First-principles data

When Pd₃P (I4̄, #82) is calculated with DFT (PBE) (remark: doubtful: it includes the strain energy of another functional's geometry), the formation energy is -0.4 eV/atom. We ran MACE-MPA-0 (machine-learned potential) on Zn2SeTe (Amm2) and found that its formation energy is -0.4 eV/atom. We ran DFT (PBE) on V4Mn3Fe5 (P63/mmc) and found that its formation energy is -0.1 eV/atom. When Mg₄As₂O₉ (P3̄c1, #165) (P3̄c1 site ordering, fraction of unlike pairs = 67%) is calculated with DFT (PBE), the formation energy is -2.0 eV/atom. When WRu₂ (Fd3̄m, #227) is calculated with DFT (PBE), the formation energy is 0.3 eV/atom. We ran rVV10 on GeGa₂Te₄ (R3m, #160) and found that its formation energy is -0.2 eV/atom. We ran RPBE on Pt₃Ni₃Sn₂ (P4̄m2, #115) and found that its formation energy is -0.3 eV/atom. We ran DFT (PBEsol) on AuPtAl₄ (Cccm, #66) and found that its formation energy is -0.5 eV/atom. When CaBe2Ge2-type SrPt₂As₂ is calculated with SCAN (remark: doubtful: it includes the strain energy of another functional's geometry), the formation energy is -0.9 eV/atom. We ran SevenNet-l3i5 (machine-learned potential) on ScLuAl₂O₆ (I4̄2m, #121) and found that its formation energy is -3.2 eV/atom. We ran r2SCAN meta-GGA on ordered Hf₀.₅Zr₀.₅N (C2/m, #12) and found that its formation energy is -2.0 eV/atom. When IrTe2 (P-3m1) is calculated with PBE+D3(BJ), the formation energy is -0.3 eV/atom.